First-principles data

orthorhombic Ta2SrO6 (201) [Pnma] / DFT-r2SCAN / E_surf: 0.97 J m-2
Cd4Ni3O10 [P21/c] / DFT-r2SCAN / calculated VBM–CBM gap: 0.93 eV